* HZO (HfZrO$_4$) (Pc, #7), Al$_\text{Hf}$–Ta$_\text{Hf}$, polar orthorhombic phase, Hf and Zr in alternate (001) planes, charge +1, spin 1/2, about C1 symmetry, nucleus: Ta with 7 O at 1.92 to 2.28 Å, part of the defect, 4.18 Å from the atom with the most spin: HSE06 (remark: transition-metal guests' couplings missed their lab check; the isotropic part lacks core polarization; in a test radical the isotropic part was over 25% off the all-electron value) dipolar hyperfine coupling constant of ¹⁸¹Ta (T in A∥ = a$_{iso}$ + 2T) 0.33 MHz
* amorphous indium zinc oxide with an atomic In:Zn ratio of 1:2, Zn atom (neighbours O at 1.84, 1.92 and 1.93 Å; nearest metal Zn at 2.79 Å; 2.15 Å from the defect) at an O vacancy (charge +2; the missing O was bonded to 2 In and 2 Zn; nearest metals Zn at 2.2 Å, In at 2.5 Å, Zn at 2.6 Å, In at 2.6 Å and Zn at 3.3 Å): r2SCAN (remark: such values missed their lab check; a learned potential made the glass) ⁶⁷Zn quadrupole coupling constant (C_Q) 50.1 MHz, electric-field-gradient (EFG) asymmetry η 0.48
* a shorted capacitor of polar (Pca21) Hf0.5Zr0.5O2 (111) between Ru(0001) electrodes, 6 cation planes thick, ordered alloy, hcp Ru strained to fit the film, abrupt single-domain model, polarization counted from cubic fluorite, with Pt in place of the metal of the electrode's first plane at its top interface: r²SCAN+rVV10 (remark: not checked against measurements) ferroelectric modulation of the two-interface mean electron barrier (P↑ minus P↓) -0.23 eV, excess energy of the P↑ state over the P↓ state -0.45 J/m², first-order estimate of the voltage applied to the top electrode for equal stability of both polarities 0.69 V
* amorphous Ga-Zn oxide (Ga:Zn = 5:1), Ga atom (neighbours O at 1.83, 1.88, 1.89 and 1.91 Å; nearest metal Ga at 3.00 Å; 2.52 Å from the defect) at an O vacancy (charge +2; the missing O was bonded to 3 Ga; nearest metals Ga at 2.2 Å, Ga at 2.5 Å, Ga at 2.6 Å, Ga at 3.1 Å and Zn at 3.1 Å): r2SCAN (remark: not checked against measurements; a learned potential made the glass; without the cell's charged background, about 0.2 eV higher per unit of positive charge; with the core hole its sign may differ) Ga 1s binding energy shift in the initial-state approximation, relative to the Ga mean in the pristine film 0.69 eV, Ga 1s BE shift (initial state only, same atom, defective minus pristine) 0.75 eV